r²SCAN run on SrCs2H4 (I4/mmm, #139) finished: ε_∞ (r2SCAN) = 2.91
r²SCAN run on Ag3Cl2F4 (C2/m, #12) finished: volume = 18 Å³/atom
r2SCAN+rVV10 run on In2Te3 (R3m) finished: ΔE_f = -0.4 eV per atom; vs measured: In2Te3 (cubic, F-43m): formation enthalpy = -191 kJ/mol
r²SCAN run on Zr3As2 (Pnma, #62) finished: ΔE_f = -1.2 eV per atom
HSE run on Sr2As2O2Se3 (C2) finished: calculated direct band gap = 2.67 eV
r²SCAN run on rubidium tetrafluoroaluminate (P4/mmm, #123) finished: density = 3.73 g/cm³, E_hull (compound itself excluded from the hull) = -16 meV/atom, crystal binding energy relative to isolated atoms = 4.96 eV per atom
r²SCAN run on OsSiSe (P21/c, #14) finished: ΔE_f = -0.3 eV per atom
HSE run on NaLiGeO3 (P21) finished: calculated direct band gap = 5.41 eV
GGA-PBE run on NbTiCl6 (Fdd2, #43) finished: density = 2.98 g/cm³, E_hull (compound itself excluded from the hull) = 98 meV/atom, crystal binding energy relative to isolated atoms = 4.03 eV per atom
r2SCAN+rVV10 run on Cr2Mn2Mg3Se7 (Immm, #71) finished: calculated band gap E_g = 0.0 eV
r2SCAN0 run on BeCO3 (P3121) finished: volume = 9 Å³/atom
PBEsol+DMFT at 600 K, paramagnetic run on FeO2 (Pa-3), double counting: following, kelvin: 600 finished: calculated energy gap of the paramagnetic state from dynamical mean-field theory = 0.0 eV, maximum single-axis long-lived local moment of the paramagnetic phase from DMFT = 4.0 Bohr magnetons, largest unscreened (instantaneous) local moment along one axis within DMFT = 4.16 Bohr magnetons
r2SCAN+U run on HfYbO3 (Pnma, #62), spin polarization neglected finished: volume = 13 Å³/atom
r2SCAN+rVV10 run on HgTlO (C2/m, #12) finished: shear modulus of elasticity = 11 GPa, elastic modulus = 29 GPa
r²SCAN run on MgTa2Be3 (P63/mmc) finished: maximum magnetic moment on an individual atom = 0.22 Bohr magnetons, net magnetization = 0.10 T, modulus of the electron spin polarization P(E_F) = 8 %, energy by which FM order is favored over the best competing order = 7.7 meV per magnetic atom
r2SCAN+U run on V2CoO5F2 (Pnc2, #30) finished: ΔE_f = -2.2 eV per atom